Calculated properties

At the r²SCAN+U level, KNiP₃O₉ (R3, rhombohedral) shows a one-dimensional r.m.s. amplitude of vibration of potassium atoms at 0 K of 0.064 Å, a one-dimensional r.m.s. amplitude of vibration of nickel atoms at 0 K of 0.040 Å, a one-dimensional r.m.s. amplitude of vibration of phosphorus atoms at 0 K of 0.042 Å and a one-dimensional r.m.s. amplitude of vibration of oxygen atoms at 0 K of 0.059 Å.
At the r²SCAN+U level, SrEu₂AsCl₃ (P4/mmm, tetragonal) shows a Curie-Weiss temperature θCW of -11 K.
At the r2SCAN level, Ag₄Al₅ (P-1, triclinic) shows a lowest-energy plasmon of 13.15 eV.
At the r²SCAN with HSE06 band edges level, Al on the Hf site (Al_Hf) in HZO (Cmmm, orthorhombic) (optimal growth conditions for forming the defect) shows a formation energy (charge +2, Fermi level at VBM) of 1.42 eV, a formation energy (charge 0, Fermi level at VBM) of 2.35 eV and a formation energy (charge -1, Fermi level at VBM) of 3.24 eV.
At the r²SCAN+SOC level, holes in the valence band of Ge₂Sb₂S₅ (P-3m1, trigonal) (remark: The undoped crystal's own electrons and holes change the coefficient by 10 μV/K or more up to 10²⁰ per cm³ at 300 K, up to 10²⁰ at 600 K and up to 10²¹ at 900 K, and the second set's often at heavier doping and lower temperature too. Those values, of which some even have their sign reversed, hang on the overlap, and on giving electrons and holes the same relaxation time. r2SCAN can close a real gap. HSE06 gives these bands a gap of 0.07 eV) shows a maximum PF/τ at room temperature of 1.1 ×10¹⁰ W/(m K² s) and a maximum PF/τ at 900 K of 6.0 ×10¹⁰ W/(m K² s).
According to r²SCAN+SOC, Co₂NiCuN (P4/mmm, tetragonal) has a MAE density of -2.62 MJ/m³ and an E_MAE of -0.42 meV per magnetic atom.
According to r²SCAN+rVV10 shifted to the HSE06 gap, TlLaSnBr₆ (P-31c, trigonal) has a computed E_onset − Eg of 0.26 eV and a limiting efficiency of a 0.5-micrometre-thick solar cell based on the direct absorption spectrum of 0.0 %.
At the r2SCAN level, Mg₂SeS (I-42d, tetragonal) (remark: signs depend on the cell's orientation) shows an electronic EO coefficient r41^el of 0.58 pm/V and an electronic EO coefficient r63^el of 0.58 pm/V.
At the r²SCAN+rVV10 and r²SCAN level, digallium pentatelluride (Cmc2₁, orthorhombic) shows a hole polaron effective mass of 0.69 m0.
According to r2SCAN, Li2TiV2O6 (P-1) has a lowest spin-wave speed c_min of 2.6 km s⁻¹.
At the r²SCAN with HSE06 band edges level, Al on Hf's site in BaHf(BO3)2 (R-3c) (in the growth that favours it most) (remark: further charges may be stable) shows a formation energy (charge 0, Fermi level at VBM) of 1.47 eV and a formation energy (charge -1, Fermi level at VBM) of 2.99 eV.
At the r2SCAN level, the 193Ir Mössbauer effect in Rb₃Sr₃IrO₈ (R-3m, rhombohedral) shows an Ir quadrupole splitting of -0.24 mm/s, a Vzz(Ir) of -1.57 ×10²¹ V/m² and an electric field gradient asymmetry η at the iridium nucleus of 0.00.